Calculated properties

## Ag₂CdGa₂S₈Zn₃ (P1, triclinic), +1.5% uniaxial strain along [010]
r2SCAN meta-GGA results
hole effective mass mh* harmonically averaged over directions: 0.533 m_0
strain energy: 0.958 meV/atom
stress along the uniaxial loading direction (positive for tension): 1.039 GPa

## Al4GaNP4 (Imm2), -2% uniaxial strain along [001]
r2SCAN meta-GGA results
hole effective mass mh* harmonically averaged over directions: 0.464 m_0
strain energy: 2.104 meV/atom
stress along the uniaxial loading direction (positive for tension): -1.784 GPa

## SrMn2O8 (P-3m1)
r2SCAN+D3(BJ) results
remark: doubtful
hole effective mass mh* harmonically averaged over directions: 2.807 m_0

## BaSrCu2S2F2 (P4mm)
r2SCAN meta-GGA results
hole effective mass mh* harmonically averaged over directions: 1.044 m_0
polycrystalline shear modulus in the Voigt-Reuss-Hill approximation: 34.00 GPa
modulus of elasticity (Hill average): 88.04 GPa
single-crystal elastic constant C11: 128.9 GPa
single-crystal elastic constant C12: 34.47 GPa

## C₆H₇NSe₃ (P2₁/m, monoclinic)
HISS results
remark: doubtful
hole effective mass mh* harmonically averaged over directions: 1.229 m_0

## KNa4I5 (Immm)
LAK results
hole effective mass mh* harmonically averaged over directions: 1.116 m_0

## Br₂Cl₂K₂Mg (I4/mmm, tetragonal)
DFT-LDA results
hole effective mass mh* harmonically averaged over directions: 1.508 m_0

## As₄B₅P (R3m, rhombohedral)
DFT (PBEsol) results
hole effective mass mh* harmonically averaged over directions: 0.242 m_0

## HgPbTe₄Zn₂ (P3m1, trigonal)
DFT-LDA results
hole effective mass mh* harmonically averaged over directions: 0.452 m_0

## As₂Se₄SnTe (P1, triclinic)
OFR2 results
remark: doubtful
hole effective mass mh* harmonically averaged over directions: 0.543 m_0

## O₆Si₂Sn (C222, orthorhombic)
mBJ results
remark: doubtful
hole effective mass mh* harmonically averaged over directions: 2.551 m_0

## PtN₂ (platinum dinitride) (Pa3̄, cubic), -1.5% biaxial strain in the (111) plane, other dimensions held
r2SCAN meta-GGA results
hole effective mass mh* harmonically averaged over directions: 0.281 m_0
strain energy: 10.14 meV/atom
direction-averaged in-plane stress σip (positive for tension): -12.05 GPa

## MoS₈W₃ (Imm2, orthorhombic)
GFN1-xTB (tight binding) results
hole effective mass mh* harmonically averaged over directions: 1.000 m_0

## Cl₆Rb₂Se (Fm3̄m, cubic)
SCAN results
hole effective mass mh* harmonically averaged over directions: 2.072 m_0

## Li₅PS (P4/mmm, tetragonal)
vdW-DF3-opt2 results
hole effective mass mh* harmonically averaged over directions: 0.446 m_0

## CuV₂O₆ (copper(II) metavanadate) (P1̄, triclinic)
r2SCAN meta-GGA results
remark: doubtful
hole effective mass mh* harmonically averaged over directions: 4.198 m_0

## HfNaNbO₆Sr (F4̄3m, cubic), +2% biaxial strain in the (001) plane
r2SCAN meta-GGA results
remark: doubtful
hole effective mass mh* harmonically averaged over directions: 1.498 m_0

## Kr (krypton) (Fm3̄m, cubic), at 1 GPa
MS0 results
hole effective mass mh* harmonically averaged over directions: 1.858 m_0

## ZrTeSe4 (C2/m)
rev-vdW-DF2 results
hole effective mass mh* harmonically averaged over directions: 0.138 m_0

## BaSe₄SrTi (P2₁/m, monoclinic)
LAK results
remark: doubtful
hole effective mass mh* harmonically averaged over directions: 0.881 m_0

## Pb3STeSe (C2/m), +1.2% biaxial strain in the (100) plane
DFT-LDA results
remark: doubtful
hole effective mass mh* harmonically averaged over directions: 0.130 m_0

## C20H14N2 (P-1), at 2 GPa
vdW-DF2 results
hole effective mass mh* harmonically averaged over directions: 2.754 m_0

## Mg4TiSnO8 (P-1), -1.5% biaxial strain in the (001) plane
r2SCAN meta-GGA results
remark: doubtful
hole effective mass mh* harmonically averaged over directions: 2.098 m_0

## AlGaN₂ (P3m1, trigonal), -1.2% uniaxial strain along [11-20]
DFT (PBEsol) results
hole effective mass mh* harmonically averaged over directions: 0.611 m_0
strain energy: 1.520 meV/atom
stress along the uniaxial loading direction (positive for tension): -3.642 GPa

## CdMg₂Se₅Zn₂ (I4̄m2, tetragonal)
r2SCAN meta-GGA results
hole effective mass mh* harmonically averaged over directions: 0.412 m_0

## NbO₆Ta₃ (P1̄, triclinic), +1.2% uniaxial strain along [100]
DFT (PBEsol) results
hole effective mass mh* harmonically averaged over directions: 2.620 m_0
strain energy: 1.357 meV/atom
stress along the uniaxial loading direction (positive for tension): 2.889 GPa

## Al3SbO7 (R3m), on the lattice of Al3PO7
r2SCAN meta-GGA results
hole effective mass mh* harmonically averaged over directions: 1.995 m_0
polycrystalline shear modulus in the Voigt-Reuss-Hill approximation: 52.52 GPa
modulus of elasticity (Hill average): 144.9 GPa
single-crystal elastic constant C11: 293.2 GPa
single-crystal elastic constant C12: 224.5 GPa

## cubic perovskite caesium manganese chloride
GAM results
hole effective mass mh* harmonically averaged over directions: 1.204 m_0
largest atomic spin magnetic moment: 4.530 μ_B

## O₉Sr₃Ti₂Zr (P3̄m1, trigonal)
PBEsol+U results
remark: doubtful
hole effective mass mh* harmonically averaged over directions: 1.171 m_0

## In₂O₅Zn₂ (P3̄m1, trigonal)
AM05 results
remark: doubtful
hole effective mass mh* harmonically averaged over directions: 1.701 m_0

## Ge₂HgMgP₄ (I4̄, tetragonal), +2.4% uniaxial strain along [001], other dimensions held
TM results
hole effective mass mh* harmonically averaged over directions: 0.273 m_0
strain energy: 3.019 meV/atom
stress along the uniaxial loading direction (positive for tension): 1.925 GPa

## Al₄As₈B₃Ga (Cm, monoclinic)
DFT-LDA results
hole effective mass mh* harmonically averaged over directions: 0.201 m_0